| Formula | Symmetry | System | Theory | Remark | Result |
|---|---|---|---|---|---|
| O vacancy near the interface of GeO$_{2}$-on-Ge(001) (structure model 2) | - | 1.5 Å into the Ge from interface 1, total charge 0, reaction: Ge-Ge + H2 → Ge-H + H-Ge | HISS + transition-state theory with a kT/h prefactor | one path at one site in one model; not checked against measurements | log10 k$_{f}$ (k$_{f}$ in s⁻¹, ZPE-corrected) at 125 °C -21.6; log10 k$_{f}$ (k$_{f}$ in s⁻¹, ZPE-corrected) at 400 °C -7.3 |
| a-SiO$_{2}$ slab with a trimethylsilyloxy surface density of 2.1/nm² and a surface OH density of 2.1/nm² | - | etch step (*O)3Si(OH) + HCl(g) → (*O)3SiCl + H2O(g) (HCl replacing OH), initial d(Si-O) = 1.60, 1.61, 1.62, 1.65 Å at the reacting Si, 1.62 Å bond broken, cell area 1.45 nm² | r2SCAN+rVV10 | this method missed its lab check on barriers; one patch of a glass that a learned potential made; one site of one small amorphous model | ΔE‡ relative to the adsorbed reactants 1.29 eV; transition-state energy minus the sum of the isolated reactant energies 0.97 eV; reverse activation barrier with respect to the adsorbed final state 0.60 eV; overall energy barrier (largest increase from any state to a subsequent one, including desorption) 1.29 eV |
| h-boron nitride | No. 194 | complex formed by an O-for-N substitution and a missing B atom, at the measured lattice, charge 0, spin 1, about C2v symmetry, nucleus: B with 3 N at 1.44 to 1.45 Å, 3.7 Å from the atom with the most spin, mean of 2 alike, the higher in isotropic coupling's size of 2 such | DD-PBE0 on HSE06 geometries | - | a$_{iso}$(¹¹B) 4.59 MHz; axial part b of the boron-11 hyperfine tensor (where A∥ = a + 2b) 0.74 MHz; boron-11 quadrupole coupling constant (QCC) 3.72 MHz; spin density integrated over the atom's Voronoi cell 0.007 electrons |
| amorphous InGaO_x (In/Ga = 1/1) | - | Ga atom (bonded to 5 O; 3.42 Å from the defect) at an O vacancy holding two H (charge 0; as two H on metals; the missing O was bonded to 2 In and 2 Ga; nearest metals Ga at 2.2 Å, Ga at 2.2 Å, In at 2.3 Å, In at 2.8 Å and In at 3.4 Å) | LAK on r2SCAN geometries | such values missed their lab check; a learned potential made the glass | C_Q (e²qQ/h) of ⁷¹Ga -15.1 MHz |
| Pca2_1 Hf$_{0.5}$Zr$_{0.5}$O$_{2}$ (001) slab in vacuum (6 cation layers) | - | c-axis polar, Hf and Zr planes alternating, (1×2) cell, 2 OH⁻ adsorbed at the positive polar face and 2 H⁺ at the negative polar face, 2 Ga substituted for Hf and 1 O vacancy in each 53 Å² cell, dopants in the first cation layer of the negative polar face | one-shot HSE06 on r2SCAN+rVV10 orbitals and geometries | the same calculation in r2SCAN+rVV10 missed its lab check; includes a lasting rearrangement of the host; the doped film is only metastable with the dopants in the middle; includes a lasting rearrangement of the host with the dopants in the middle; includes a rearrangement of a face with the dopants in the middle | E(Ga at site) − E(Ga at mid-film), negative if favorable -0.678 eV per Ga |
| Al$_{2}$O$_{3}$(0001) (α phase, clean surface) | - | Si atom (bonded to 3 H, and to O of the surface) of intact adsorbed SiH3Cl, at a coverage of 0.73/nm² | r2SCAN+rVV10 | partly dissociated, with a bond stretched by over 18%; at best metastable, as a reacted form is lower; a bond of the surface opens | min. Si-H bond distance 1.46 Å; longest Si–H bond length 1.68 Å; d(Si–O_surf) 1.69 Å; vertical offset Δz from the highest non-H atom of the pre-adsorption surface 1.9 Å |
| amorphous In-Zn oxide (In:Zn = 5:1) | - | O atom (bonded to 3 In and 1 Zn; 3.72 Å from the defect) at an O vacancy with one H 2.1 Å away (charge -1; as H on metal; the missing O was bonded to 3 In; the metals nearest to the vacant site are In at 1.7 Å, In at 1.8 Å, In at 2.2 Å, In at 3.6 Å and In at 3.9 Å) | HSE06 on r2SCAN geometries | such values missed their lab check; a learned potential made the glass; the structure isn't a minimum in HSE06; metals trap two of the electrons, and in HSE06 such forms are almost never as stable as charge +1; the sign means little, as η is near 1 | ¹⁷O NMR quadrupolar coupling parameter C_Q 1.96 MHz |
| wurtzite GaN | P63mc | S on N's site next to a vacancy of N, net spin 0 μB at charge +2 and 1 μB at charge +1 | DD-r2SCAN | the pair isn't bound at some charges; such barriers missed their lab check, and real ones can be far lower | Marcus barrier for electron capture in charge state +2 0.04 eV; classical thermal barrier for hole capture from the 1D configuration-coordinate model, starting charge state +1 1.24 eV; Marcus hole-capture barrier, q = +1 1.06 eV |
| inward diffusion of F at the Ni/Si-terminated NiSi(111) surface | - | axes b < a < c, the most weakly bound atom of an adsorbed layer of 10.4 F atoms/nm² (8 per cell), with the others left on the surface, from its most stable site on the surface to that up to 2.15 Å deep | rev-vdW-DF2 | not checked against measurements; metastable, as a structure with a displaced host atom lies lower; the saddle leads to a state with another adatom moved | overall activation barrier E$_{a}$ (not ZPE-corrected) 3.26 eV; ZPE-corrected barrier minus uncorrected barrier -0.02 eV |
| RuAl (ruthenium aluminide) | No. 221 | anti-site disordering, chemical long-range order 0.00 (1 ordered, 0 random), spin-polarized from a ferromagnetic start | LDA on PBEsol geometries | a cell changed shape, which a film might not allow; it may no longer have this structure; relaxed without spin | mean absolute value of the on-site magnetic moments m$_{i}$ 0.00 μ_B; maximum magnitude of the on-site magnetic moment 0.00 μ_B |
| Co (cobalt) | No. 225 | S at a vacancy trap site, FM, S coordinated by 12 Co | RPBE | - | minimum S-Co distance 2.55 Å; off-center displacement of S from the vacancy at the nearest ideal Co site 0.00 Å |
| a-HfO$_{2}$ (6.7 OH/nm²) | - | band of the O-H stretch of OH bonded to Hf (one mode per cell) at the reacting site before the step O-H* + MoO2Cl2 → O-MoO2Cl* + HCl, 1.2 nm² surface cell | PBEsol | not checked against measurements; one small patch, and a learned potential made the glass | infrared band strength per cell for out-of-plane polarisation 12 km/mol |
| MoF$_{6}$ on B-precovered Mo(110) (23.2 B/nm²) | - | supercell area of 1.12 nm² | r2SCAN+rVV10//rev-vdW-DF2 | the same calculation in rev-vdW-DF2 missed its lab check on clean surfaces | ΔE$_{ads}$ (negative for stable adsorption) -1.13 eV; ΔE$_{ads}$ relative to the clean surface (positive = weaker adsorption) 2.24 eV |
| rock-salt magnesium oxide | - | complex formed by a Na-for-Mg substitution and a missing Mg atom, charge +1, spin 2, about C2v symmetry, nucleus: O with 6 Mg at 2.07 to 2.14 Å, 2.81 Å from the atom with the most spin, mean of 2 alike | HSE06 | - | Fermi contact hyperfine coupling a$_{iso}$ of ¹⁷O -1.76 MHz; electron–nuclear dipolar coupling constant T for ¹⁷O (A∥ = A$_{iso}$ + 2T) -2.70 MHz; ¹⁷O quadrupole coupling constant -1.16 MHz; η$_{Q}$ 0.42; spin density integrated over the atom's Voronoi cell 0.061 electrons; spin-up minus spin-down s occupation in the atom's PAW sphere 0.001 electrons |
| a-InGaZnO (In:Ga:Zn = 1:4:1) | - | O atom (bonded to 2 Ga and 1 Zn; 3.82 Å from the defect) at an O vacancy (charge +2; the missing O was bonded to 2 Ga and 1 Zn; nearest metals Ga at 2.1 Å, Ga at 2.4 Å, Ga at 2.8 Å, Ga at 3.0 Å and Zn at 3.2 Å) | HSE06 on r2SCAN geometries | such values missed their lab check; a learned potential made the glass | ¹⁷O NMR quadrupolar coupling parameter C_Q 4.91 MHz |
| (2×1)-reconstructed Si$_{0.5}$Ge$_{0.5}$(100) with each dimer atom capped by a single Cl | - | surface Cl atom (bonded to Ge, and to Mg of the adsorbate; 0.2 Å below the adsorbate-free surface's top heavy atom) beside reacted MgCp2 (turned into C10H10ClMg (with Cl from the slab, on Cl and Si)), at a coverage of 0.82/nm² | r2SCAN+rVV10 | one random arrangement of the alloy; other products may be lower | Cl–Ge bond length 2.24 Å; r(Cl_surf–Mg_ads) 2.58 Å |
| amorphous GaZnO_x (Ga/Zn = 5/1) | - | Ga atom (neighbours O at 1.90, 1.92, 1.94 and 2.05 Å; H at 1.60 Å; nearest metal Ga at 2.80 Å; 1.6 Å from the defect) at two interstitial H from a split H2 (charge 0; as one H on metal and a hydroxyl; the metals nearest to either H are Ga at 1.6 Å, Ga at 2.4 Å, Ga at 2.5 Å, Zn at 2.8 Å and Ga at 3.0 Å) | HSE06 on r2SCAN geometries | such values missed their lab check; a learned potential made the glass | C_Q (e²qQ/h) of ⁷¹Ga 20.5 MHz; asymmetry parameter η of the electric field gradient tensor 0.62 |
| Ti$_{3}$SiC$_{2}$ (titanium silicon carbide) | No. 194 | migration of the Cr interstitial | r²SCAN | - | Bader charge of Cr in the lowest-energy configuration -0.25 e; magnetic moment of the chromium atom in the minimum-energy configuration 0.92 μ_B; relaxation volume Ω$_{rel}$ of the lowest-energy state 10.8 Å³; nearest chromium-silicon separation in the lowest-energy state 2.24 Å; nearest chromium-titanium separation in the lowest-energy state 2.52 Å |
| one adsorbed silver atom at a step with a triangular microfacet (B type) on the (0001) surface of zirconium | - | - | transition-state theory on r2SCAN+rVV10 with PBEsol's prefactor | this method missed its lab check on barriers; the slab's magnetism may be an artefact; the prefactor is assumed, and may be tenfold off | interlayer mass-transport rate per path, exchange mechanism, downward, at 25 °C 26000 s⁻¹; interlayer mass-transport rate per path, exchange mechanism, downward, at 100 °C 930000 s⁻¹; interlayer mass-transport rate per path, exchange mechanism, downward, at 250 °C 5.4e+07 s⁻¹; interlayer mass-transport rate per path, exchange mechanism, downward, at 400 °C 5.1e+08 s⁻¹ |
| amorphous In-Ga-Zn oxide (In:Ga:Zn = 2:1:2) | - | In atom (with a share of the trapped electrons; neighbours O at 2.18 and 2.19 Å; nearest metal Zn at 3.06 Å; 3.56 Å from the defect) at interstitial H (charge -1; as a hydroxyl; nearest metals Zn at 2.4 Å, In at 2.5 Å, Zn at 2.6 Å, Zn at 3.0 Å and In at 3.0 Å) | r²SCAN | a learned potential made the glass; it may ionize in a larger cell; metals trap two of the electrons, and in HSE06 such forms are almost never as stable as charge +1; includes a lasting rearrangement of the glass | s-electron gain inside the atomic sphere vs. the same atom with no defect 0.31 |
| [Fe(C$_{2}$H$_{3}$N$_{3}$)$_{2}$(OH)(H$_{2}$O)$_{3}$]2+ in water | - | octahedral, sextet, ligand bound by 2 ring N, protonated at ring N ×2; ligand, in any protonation state: 1,2,4-triazole | B3LYP-D4/C-PCM with no outer waters | - | O–H bond length of the H with the most positive partial charge 0.972 Å; E$_{ZPE}$ 553.5 kJ/mol; Fe coordination number 6 |
| amorphous GaZnO_x (Ga/Zn = 2/1) | - | Ga atom (bonded to 4 O; 2.90 Å from the defect) at interstitial H (charge +1; as a hydroxyl; nearest metals Zn at 2.4 Å, Ga at 2.5 Å, Ga at 2.8 Å, Ga at 2.8 Å and Ga at 2.9 Å) | LAK on r2SCAN geometries | such values missed their lab check; a learned potential made the glass; includes a lasting rearrangement of the glass | C_Q (e²qQ/h) of ⁷¹Ga 16.1 MHz |
| the aqueous cleavage of the Hf-O bond of HfF3-OHf(OH)3 (a cluster model of HfO2) by H3PO4 | - | 3 further explicit waters, etchant at 1 mol/L, a path on which the metal first binds the new group | ωB97M-V/C-PCM//B3LYP-D4 | this method missed its lab check; the metal has fewer neighbors than in many solids, so may react far more easily than its film; the metal may hold too few waters; ωB97M-V's barriers on metals are below measured ones; forms with a further bridge, which can be much lower, were left out | Gibbs free energy of activation ΔG‡ at 25 °C for the greatest climb from the reactants or any previously reached minimum 62.1 kJ/mol; log₁₀(k$_{TST}$/s⁻¹) per bond (25 °C, [etchant] = 1 M) 1.9 |
| the aqueous cleavage of the Si-Cl bond of Si(SiH3)3-Cl (a cluster model of silicon after a halogen's etch) by HF | - | no further explicit waters, etchant at 1 mol/L, direct path with no adduct | PBE0-D3(BJ)/SMD//B3LYP-D4 | this method missed its lab check; the change with temperature is unreliable | log₁₀(k$_{TST}$/s⁻¹) per bond (80 °C, [etchant] = 1 M) -11.1 |
| gaseous LaCl2(OMe) | - | name: dichloro(methoxo)lanthanum | binary-encounter-Bethe (BEB) theory on G0W0 levels//ωB97X-D3(BJ) | not checked against measurements | electron-impact TICS at 12 eV 0.753 Å²; electron-impact TICS at 15 eV 3.38 Å²; electron-impact TICS at 20 eV 7.41 Å²; electron-impact TICS at 30 eV 12.6 Å²; electron-impact TICS at 50 eV 16.9 Å²; electron-impact TICS at 70 eV 17.6 Å² |
| C monomer on Rh(110) | - | - | PBEsol | the same calculation in r2SCAN+rVV10 missed its lab check on barriers | lowest-barrier direction's hop activation energy 0.840 eV; hopping diffusion barrier E$_{hop}$ along the next-easiest direction after the easiest 0.985 eV |
| pristine β-Si$_{3}$N$_{4}$(0001) | - | C atom (bonded to H and 2 C) of intact adsorbed RuCp2, at a coverage of 0.67/nm² | r2SCAN ΔSCF on r2SCAN+rVV10 geometries | not checked against measurements; the surface is metastable, as it has a lower form; partly dissociated, with a bond stretched by over 18%; less sure, as electrons probably drifted into a level that the hole pulls down | core-level C 1s binding-energy shift (relative to C bonded to H, 2 C and Ru in gaseous RuCp2) -0.16 eV; final-state (screening) part of the C 1s shift (relative to C bonded to H, 2 C and Ru in gaseous RuCp2) -2.01 eV |
| amorphous GaZnO_x (Ga/Zn = 1/5) | - | O atom (neighbours Zn at 1.93 Å (which has 3 O), Zn at 1.97 Å (4 O), Zn at 2.01 Å (4 O), Zn at 2.02 Å (4 O); 2.79 Å from the defect) at an O vacancy (charge 0; the missing O was bonded to 5 Zn; nearest metals Zn at 1.9 Å, Zn at 2.0 Å, Zn at 2.1 Å, Zn at 2.4 Å and Zn at 2.6 Å) | HSE06 on r2SCAN geometries | such values missed their lab check; a learned potential made the glass | ¹⁷O NMR quadrupolar coupling parameter C_Q -3.42 MHz; asymmetry parameter η of the electric field gradient tensor 0.72 |
| initially adsorbate-free Cu(110) slab with Br added at an areal density of 1.4 nm⁻² | - | recoil ejection of Br from the surface, 0.72 nm² slab at 0 K, outermost Br with 2 bonds to substrate Cu, launched at 3.864 eV along the outward normal, single run | r2SCAN molecular dynamics | - | maximum attractive force on the departing Br atom 1.81 eV/Å; upward displacement of the Br atom at maximum force 0.60 Å; θ$_{exit}$ (from the surface normal, as the Br comes clear) 0 °; lateral kinetic energy of the Br atom as it clears the surface 0.00 eV; E$_{k}$(slab) when the Br gets clear of the surface 0.14 eV; maximum displacement magnitude among slab atoms when the Br recoil has just cleared the surface 0.18 Å |
| CH$_{3}$CCH adsorbate on Ir(100) | - | - | rev-vdW-DF2 | - | ΔZPE of adsorption 0.06 eV; q$_{ads}$ (Bader) -0.28 e; adsorption-induced work function change at a coverage of one adsorbate per 1.19 nm² -0.50 eV; highest adsorbate normal-mode frequency (harmonic approximation) 3023 cm^-1 |
| rutile germanium dioxide | - | B-for-O substitution | r2SCAN with HSE06 band edges | an unsure finite-size correction | no-phonon line energy for electron trapping by the defect in charge state +5 1.97 eV; relaxation energy E$_{rel}$ (electron capture, initial charge +5) 1.01 eV; mean phonon energy of the q → q − 1 electron-capture transition with q = +5 47 meV; lower-bound estimate of the Huang–Rhys parameter S for electron trapping in charge state +5 21.3; classical activation energy for non-radiative electron capture by a centre of charge +5 0.23 eV; luminescence band width at 300 K for capture of an electron by the defect with charge +5 0.60 eV |
| interstitial F at the coincidence interface of Si-terminated CoSi2(111) with bcc Ta(110) | - | area per solute 1.22 nm², surface cell ratio 5:8, relative rotation 24.7°, residual Ta strain 0.5% / -1.5% | r²SCAN | not checked against measurements; an idealized interface, with no sites tried inside the Ta | segregation energy from its most stable form, which pushes one Co off its site into an interstice, in bulk CoSi2 (negative if bound) (most stable site) -1.15 eV |